## low-density amorphous InGaZnO4 (5.53 g/cm³), In atom (bonded to 5 O; 2.60 Å from the defect) at interstitial H (charge +1; as a hydroxyl; nearest metals In at 2.6 Å, In at 2.6 Å, In at 2.7 Å, Ga at 2.8 Å and Ga at 2.8 Å)
r²SCAN results
remark: such values missed their lab check, which had only other elements; a learned potential made the glass; includes a lasting rearrangement of the glass
¹¹⁵In NQCC (C_Q): 251 MHz
quadrupolar asymmetry: 0.71